First-principles data

Calculations on Ca on Ga's site next to Ge on Ga's site in wurtzite GaN in P63mc (charge +1, spin 1/2, about C1 symmetry, nucleus: Ga with 4 N at 1.92 to 1.96 Å, 1.96 Å from the atom with the most spin, the lower in isotropic coupling's size of 2 such) with PBEsol on HSE06 geometries (remark: the isotropic part lacks core polarization) yield an isotropic hf interaction constant a of ⁶⁹Ga of -58.6 MHz and an axial hyperfine coupling constant b of ⁶⁹Ga (with A∥ = a + 2b) of 2.56 MHz.

With r2SCAN on HSE06 geometries, we obtain for a Ga-on-As antisite defect neighboring substitutional N on the As site (Ga$_\text{As}$–N$_\text{As}$) in cubic GaAs (charge +1, spin 1/2, about C1 symmetry, nucleus: Ga with 3 Ga at 2.46 to 2.56 Å, part of the defect and with the most spin) (remark: the isotropic part lacks core polarization; in a test radical the isotropic part was over 25% off the all-electron value) an isotropic hf interaction constant a of ⁶⁹Ga of -139 MHz and an axial hyperfine coupling constant b of ⁶⁹Ga (with A∥ = a + 2b) of 82.5 MHz.

Calculations on Mg on Ga's site next to S on O's site in β-Ga2O3 in C2/m (charge 0, spin 1/2, on the O site with 3 Ga at a mean 1.91 Å and the Ga site with 6 O at a mean 2.00 Å, about C1 symmetry, nucleus: Ga with 3 O at 1.81 to 1.83 Å and 1 S at 2.21 Å, 2.21 Å from the atom with the most spin) with PBEsol on HSE06 geometries (remark: this charge is never the stable one; the isotropic part lacks core polarization) yield an isotropic hf interaction constant a of ⁶⁹Ga of -40.7 MHz and an axial hyperfine coupling constant b of ⁶⁹Ga (with A∥ = a + 2b) of -1.38 MHz.